| Crystal | Space group | Method | Unscreened plasma energy of free electrons [eV] | Least unscreened plasma energy over polarisations [eV] | Lowest plasmon [eV] | Plasmonic quality −ε1/ε2 at 633 nm | Sunlight absorbed by an opaque piece [%] | Daylight through a 10 nm film [%] |
|---|---|---|---|---|---|---|---|---|
| AuSn5 | Cmmm, no. 65 | r2SCAN | 8.40 | 7.14 | 12.93 | 1.3 | 15 | 12 |
| CaCu3Al2 | Cmmm | r2SCAN | 5.85 | 5.42 | 13.90 | 0.69 | 30 | 37 |